Computed values

| crystal | functional | remark | P-H distance (broken bond, in the product) [Å] | P-H Mayer bond order (broken bond, in the product) | W-P distance (new bond in the product) [Å] | W-P Mayer bond order (new bond in the product) | W-H distance (new bond in the product) [Å] | W-H Mayer bond order (new bond in the product) |
|---|---|---|---|---|---|---|---|---|
| the gas-phase oxidative addition W(CO)5 + PH3 → WH(PH2)(CO)5 | ωB97X-D3(BJ) | a species has a lower, rearranged form | 4.09 | 0.03 | 2.59 | 0.85 | 1.74 | 0.69 |